Computed values

1. SrS (100) on a BaHfN2 (001) substrate, lattice match 2: r²SCAN+rVV10 with HSE06 band edges hole barrier from SrS into BaHfN2 -2.06 eV, electron barrier from BaHfN2 into SrS -0.786 eV
2. Hf2Ti2C3N (space group R3m), partner: MgO(001): r²SCAN work of adhesion to MgO(001) (r2SCAN) 1.97 J m⁻²
3. AlN (10-10) on a Se (10-10) substrate: r²SCAN+rVV10 with HSE06 band edges hole barrier from AlN into Se -1.48 eV, electron barrier from Se into AlN 2.59 eV
4. Na2AlSi3ON5 (space group Pc): HSE06 calculated smallest valence-to-conduction band separation at the same k-point 5.30 eV
5. I4/mcm Zr2Si(101) on P63mc ZnO(10-10): r²SCAN+rVV10 shortest film–substrate distance 2.04 Å, interface dipole Δ -1.07 eV
6. InSe (0001) [P-6m2]/Ag2BaGeS4 (100) interface: r²SCAN+rVV10 ideal work of separation 0.230 J m⁻², shortest film–substrate distance 3.39 Å, interface dipole Δ -0.0833 eV
7. Cu2CdGeSe4 (001) on a Li2Se (110) substrate: r²SCAN+rVV10 with HSE06 band edges hole barrier from Cu2CdGeSe4 into Li2Se 0.743 eV, electron barrier from Li2Se into Cu2CdGeSe4 -2.11 eV
8. HoPtAl (space group P-62m): r²SCAN mean atomic volume 19 Å³/atom
9. junction between AlSb and In0.25Al0.75As0.25Sb0.75 on a (001) In0.25Al0.75As0.25Sb0.75 substrate: HSE06 + spin-orbit coupling electron barrier from AlSb into In0.25Al0.75As0.25Sb0.75 -0.0588 eV, hole barrier from AlSb into In0.25Al0.75As0.25Sb0.75 -0.000746 eV, calculated energy gap of AlSb 1.50 eV, calculated energy gap of In0.25Al0.75As0.25Sb0.75 1.44 eV
10. junction between ZnTe and InAs1−xPx (x = 0.5) on a (110) InAs0.3125P0.6875 substrate: HSE06 + spin-orbit coupling hole barrier from ZnTe into InAs0.5P0.5 0.199 eV, calculated energy gap of ZnTe 2.01 eV, calculated energy gap of InAs0.5P0.5 0.838 eV
11. RuB2 (001)/BaZrO3 (100) interface: r²SCAN+rVV10 shortest film–substrate distance 2.11 Å, interface dipole Δ 0.0676 eV
12. Cu (100)/ZnSiN2 (010) interface: r²SCAN+rVV10 (remark: this method failed a lab check: work of separation) ideal work of separation 2.06 J m⁻²
13. NaF (100) on a rhombohedral MoS2 (0001) substrate: r²SCAN+rVV10 with HSE06 band edges hole barrier from NaF into MoS2 -2.72 eV, electron barrier from MoS2 into NaF 4.70 eV
14. HoMgPt (space group P-62m): r²SCAN energy released on reaction with solid magnesium 0.00 eV per Mg atom, first-step mass gain due to Mg uptake 0.0 %
15. Fm-3m CaO(100) on Fm-3m LaN(100): r²SCAN+rVV10 with HSE06 band edges hole barrier from CaO into LaN -2.25 eV, electron barrier from LaN into CaO 2.42 eV
16. DyH2 (110)/hexagonal GaN (11-20) interface, lattice match 3: r²SCAN+rVV10 shortest film–substrate distance 1.71 Å, interface dipole Δ -2.38 eV